underdense amorphous InGaZnO4 of density 4.75 g/cm³, Zn atom (neighbours O at 1.87, 1.90 and 1.95 Å; nearest metal Ga at 3.21 Å), pristine, quenched model 4 by HSE06 ΔSCF on r²SCAN geometries (remark: not checked against measurements; a learned potential made the glass) → Zn 2p core-level binding energy shift relative to the Zn average in the defect-free film 0.46 eV